Calculated properties

F at a subsurface interstitial site of Rh(100), the most weakly bound atom of an adsorbed layer of 10.4 F atoms/nm² (6 per cell), with the others left on the surface, most stable site up to 2.15 Å deep by RPBE on rescaled rev-vdW-DF2 geometries (remark: the same calculation in rev-vdW-DF2 missed its lab check on pure metals; metastable, as a structure with another adatom moved lies lower) => energy referenced to fluorine adsorbed on the surface 2.53 eV
F at a subsurface interstitial site of Mo(100), the most weakly bound atom of an adsorbed layer of 10.1 F atoms/nm² (8 per cell), with the others left on the surface, most stable site 2.15 to 4.3 Å deep by RPBE on rescaled rev-vdW-DF2 geometries (remark: the same calculation in rev-vdW-DF2 missed its lab check on pure metals) => energy referenced to fluorine adsorbed on the surface 5.58 eV
F at a subsurface interstitial site of Pt(111), the most weakly bound atom of an adsorbed layer of 4.2 F atoms/nm² (2 per cell), with the others left on the surface, most stable site up to 2.15 Å deep by RPBE on rescaled rev-vdW-DF2 geometries (remark: the same calculation in rev-vdW-DF2 missed its lab check on pure metals; metastable, as a structure with a displaced host atom lies lower) => energy referenced to fluorine adsorbed on the surface 2.64 eV
subsurface interstitial F under the Al-terminated NiAl(100) surface, the most weakly bound atom of an adsorbed layer of 4.5 F atoms/nm² (3 per cell), with the others left on the surface, most stable site 2.15 to 4.3 Å deep by r2SCAN+rVV10 on rescaled rev-vdW-DF2 geometries (remark: the same calculation in rev-vdW-DF2 missed its lab check on pure metals; reference state: metastable, as a structure with another adatom moved lies lower) => energy referenced to fluorine adsorbed on the surface 5.02 eV
subsurface interstitial F under the Si-terminated Mo3Si(110) surface, the most weakly bound atom of an adsorbed layer of 10.3 F atoms/nm² (7 per cell), with the others left on the surface, most stable site 2.15 to 4.3 Å deep by r2SCAN+rVV10 on rescaled rev-vdW-DF2 geometries (remark: the same calculation in rev-vdW-DF2 missed its lab check on pure metals; reference state: metastable, as a structure with another adatom moved lies lower) => energy referenced to fluorine adsorbed on the surface 4.77 eV